Computed values

We ran r2SCAN+rVV10 on a top Al atom (originally bonded to 3 O) carrying 1 CF3COO (the surface has 1 H on its O atoms) on clean amorphous Al₂O₃ surface (1.11 nm² cell) (remark: one patch of a glass that a learned potential made) and found that its Bader partial charge on the aluminum atom is 2.58 e, its sum of the Bader charges of the ligands is -0.90 e, its Al atom outward displacement is 0.13 angstrom, its shortest Al–surface bond length is 1.71 angstrom and its N_b(Al–surface), remaining is 3.

When a top Al atom (originally bonded to 5 F) carrying 2 hfac (the surface has 2 F fewer) on non-crystalline AlF₃ (1.39 nm² cell) is calculated with r2SCAN+rVV10 (remark: crowded by its periodic images; one site of one small amorphous model), the Bader partial charge on the aluminum atom is 2.65 e, the sum of the Bader charges of the ligands is -1.74 e, the Al atom outward displacement is 0.34 angstrom, the shortest Al–surface bond length is 1.81 angstrom and the N_b(Al–surface), remaining is 3.